Calculated properties

Formula & Symmetry & Case & Theory & κ$_{L}$,c(450 K) from DFT (r2SCAN) + phonon BTE [W/m-K] \\
\hline
orthorhombic Ag$_{3}$B$_{5}$O$_{9}$ & P2$_{1}$2$_{1}$2$_{1}$, orthorhombic & temperature: 450 & DFT (r2SCAN) & 1.27 \\
BeAlAsTe & R3m & temperature: 450 & DFT (r2SCAN) & 28.66 \\